Q: What does HSEsol give for a neutral vacant Fe site in Fe₂RuBa₃O₉ (space group P3̄m1, no. 164) (periodic cell with 30 atoms)?
A: The net spin magnetic moment per cell is 16 Bohr magnetons and the largest local magnetic moment (spin contribution) is 3.934 Bohr magnetons.

Task: estimate the HSE06 hybrid DFT result for substitutional Ta on the Gd site in anti-ThCr2Si2-type BiGd₂O₂ (dopant: Ta, 25%).
Answer: net spin magnetic moment per cell 22.11 Bohr magnetons and largest local magnetic moment (spin contribution) 6.977 Bohr magnetons